DFT results

compound & symmetry & functional & remark & magnetic moment [Bohr magnetons per atom] \\
\hline
CoNi8Cu6 & P-3m1 & r2SCAN & the magnetic order is undecided & 0.51 \\